Sn5Ge2Si5 [P1, triclinic], neutral germanium vacancy (V(Ge)) (next to 2 Si and 2 Sn), 24-atom cell, μi = μi(pure element)
functional: AM05
remark: doubtful: it includes the strain energy of another functional's geometry
defect formation energy: 1.73 eV

SrPd4Si [Pmma, orthorhombic], substitutional barium on the strontium site (Ba(Sr)), 1/4 substitution
functional: PBEsol+SOC
electronic DOS in a window of about ±0.4 eV centered on the Fermi energy: 0.341 states/eV per atom

MoCrC [P3m1]
functional: PET-OMat-S (machine-learned potential)
C44: 102.0 GPa
ν (Hill average): 0.277
isotropic aggregate VP: 7.289 km/s
transverse wave speed cT in a polycrystalline solid: 4.048 km/s
Debye temperature from elastic constants: 599.1 K

HfSn2GeO8 [Immm, orthorhombic], neutral oxygen vacancy (V(O)) (next to 1 Ge, 1 Hf and 1 Sn), supercell size: 24 atoms
functional: DFT (r2SCAN)
average outward displacement of the defect's nearest neighbors: -0.141 Å
greatest distance moved by any host atom: 0.712 Å